Simulation summary

When vacancy-mediated migration of Fe in orthorhombic IrSi in Pnma (Ir sublattice, paired with V_Ir, lattice parameters b < a < c) is calculated with r2SCAN meta-GGA, the QB(Fe, TS) from Bader charge analysis is 0.20 e, the local magnetic moment on Fe in the transition state is 2.06 Bohr magnetons, the defect relaxation volume in the saddle-point configuration is -0.7 Å3, the shortest Fe-Si interatomic distance at the saddle point is 2.32 Å and the shortest Fe-Ir interatomic distance at the saddle point is 2.58 Å.

We ran r2SCAN meta-GGA on an O atom (bonded to 2 In and 2 Zn at 2.02 to 2.12 Å) in a-InGaZnO4 (cooling rate 3 K/ps) (no defects, quench #6) (remark: such values missed their lab check; a learned potential made the glass) and found that its ¹⁷O C_Q is 2.97 MHz and its quadrupole asymmetry parameter η is 0.41.

We ran LAK on r2SCAN geometries on an O atom (bonded to 1 In and 2 Zn; to 1 In and 3 Zn without the defect; 3.58 Å from the defect) at interstitial H (charge +1; as a hydroxyl; nearest metals In at 2.6 Å, In at 2.7 Å, In at 3.0 Å, In at 3.1 Å and In at 3.1 Å) in amorphous indium-zinc oxide (2:1 In:Zn) (remark: such values missed their lab check; a learned potential made the glass; includes a lasting rearrangement of the glass) and found that its ¹⁷O C_Q is 3.06 MHz.

When the band of the bend of OH bonded to two Hf (the 4th highest in wavenumber of 6 such; one mode per cell) at the reacting site after the step O-H* + TaCl5 → O-TaCl4* + HCl on hydroxylated monoclinic HfO2(-111), with 2.3 terminal OH and 2.3 bridging OH per nm² (1.3 nm² cell) is calculated with DFT (PBEsol) (remark: not checked against measurements; the product may have lower forms), the IIR per cell (E ⊥ surface) is 0.8 km/mol.

When Al(N(CH3)2)2/Ni2Al3(10-11) (Al-terminated) is calculated with r2SCAN+rVV10//rev-vdW-DF2 (remark: the same calculation in rev-vdW-DF2 missed its lab check), the E_form using solid Al and CH4, NH3 and H2 gases as references is 1.57 eV.

We ran r2SCAN+rVV10 on a gain peak (mostly the O-H stretch of OH bonded to Si) in the infrared difference spectrum (after less before, reacting groups only, field normal to the surface, 20 cm-1 line width) of the step O-H* + SiMe3(OMe) → O-SiMe2(OMe)* + CH4 on α-cristobalite SiO2(101) surface with 4.9 single silanol groups per nm² (in-plane cell area of 1.6 nm²) (remark: such values missed their lab check in r2SCAN+rVV10; the product may have lower forms) and found that its vibrational frequency in the harmonic approximation is 3794 1/cm.

We ran r2SCAN+rVV10 on a surface Ge atom (bonded to H and 2 Ge, and to C of the adsorbate; 1.4 Å below the adsorbate-free surface's top heavy atom) beside reacted CO (inserted into a surface Ge-Si bond) on (100) surface of Si0.5Ge0.5 with each dimer capped by OH at silicon and H at germanium, the groups alternating sides along the row (at a coverage of 0.82/nm²) (remark: one random arrangement of the alloy; other products may be lower) and found that its d(Ge–H) is 1.54 Å, its interatomic distance between bonded Ge atoms is 2.44 Å and its germanium–carbon bond distance to the adsorbate is 2.03 Å.

We ran r2SCAN+rVV10 on H2O2 on an initially clean (110) surface of In0.5Ga0.5As (molecular adsorption, coverage 0.69 nm⁻²) (remark: the alloy is an ordered stand-in; at best metastable, as a reacted form is lower in r2SCAN+rVV10) and found that its Bader charge on the adsorbate (net, positive for electron loss) is -0.07 e and its vacuum level shift upon adsorption is 0.11 eV.

When vacancy-mediated migration of Ag in cubic Al in Fm-3m (replacing aluminum, with an aluminum-site vacancy as its partner) is calculated with PBEsol on r2SCAN geometries (remark: not checked against measurements), the activation energy for migration in three dimensions is 0.59 eV, the energy of the highest solute–vacancy exchange transition state above the lowest-energy solute–vacancy pair is 0.53 eV and the Eb(solute–vacancy), with Eb > 0 for attraction is 0.04 eV.

We ran r2SCAN meta-GGA on Mg_Ir at the Σ5 (310)[001] STGB of CsCl-type IrAl (substitutional at the most open Ir site, one solute per 0.85 nm²) (remark: not checked against measurements) and found that its segregation energy relative to a substitutional site in bulk IrAl (negative = favorable segregation) is -0.99 eV.

We ran DD-PBE0 on HSE06 geometries on a Hg-on-Sn substitution in rutile SnO2 (charge state 0, spin S = 1, roughly D2h local symmetry) and found that its total net spin on mercury atoms is 0.44 electrons, its total net spin on oxygen atoms is 1.57 electrons and its total net spin on tin atoms is -0.01 electrons.

When Er on Sr's site in Aurivillius-phase SrBi2Ta2O9 in Cmc21 is calculated with r2SCAN with HSE06 band edges + a hydrogenic model with r2SCAN's band mass (remark: the host's gap is unsure; this method missed its lab check; 4f levels left out), the E(0/+1) - E_VBM is 3.77 eV and the E_CBM - E(0/+1) is 0.00 eV.